We ran r2SCAN on Ca₂TiF₆ (I4/mmm) and found that its computed band gap is 1.89 eV.

When PbSbF₅ (Cm) is calculated with PBE0, the computed band gap is 6.47 eV.